Calculated properties

Calculations on the reaction Rh(hfac)* + O* → Rh* + CF3C(O)2CHC(CF3)O* on Rh(100) (hfac: hexafluoroacetylacetonate) with r2SCAN+rVV10//rev-vdW-DF2 (remark: the same calculation in rev-vdW-DF2 missed its lab check; a bond is so stretched that an adsorbate may be little more than its pieces; the saddle is only one stage's, and another may be higher; the barrier may be too low, as DFT didn't follow the whole path; the barrier may be far too high, as the path may not begin at the reactant's lowest pose; DFT didn't follow the whole path) yield a transition-state energy relative to the separately adsorbed reactants of 1.60 eV. Calculations on the elementary step CHC(O)O* + O* → CC(O)O* + OH* on Ir(100) with optB88-vdW//rev-vdW-DF2 (remark: the same calculation in rev-vdW-DF2 missed its lab check) yield a transition-state energy relative to the separately adsorbed reactants of 0.79 eV. With RPBE//rev-vdW-DF2, we obtain for the elementary step Al(CH3)2(ads) + ZrF4(ads) → Al(CH3)2F(ads) + ZrF3(ads) on Al-terminated D0_23 ZrAl3(110) (remark: the saddle has no imaginary mode on a rigid slab) a transition-state energy relative to the separately adsorbed reactants of 0.60 eV. Calculations on the reaction Ru(Me-amd)2(CO)2* + O* → Ru(Me-amd)2(CO)* + CO2* on Ru(0001) precovered with 5.0 O per nm² (1.59 nm² cell, Me-amd: N,N'-dimethylacetamidinate) with optB88-vdW//rev-vdW-DF2 (remark: the same calculation in rev-vdW-DF2 missed its lab check on clean surfaces' barriers; the barrier may be far too high, as the path may not begin at the reactant's lowest pose; a lower path, on which other bonds change too, may exist; the barrier may be too low, as DFT didn't follow the whole path; DFT didn't follow the whole path) yield a transition-state energy relative to the separately adsorbed reactants of 2.67 eV.